Within DFT (PBEsol), ZnIn3Se3S (space group No. 221) (remark: doubtful: the cell and its end members may not have kept one structure) is found to have a ΔE_mix vs. Pm-3m In4Se3S and Pm-3m Zn4Se3S of 3.225 meV per atom.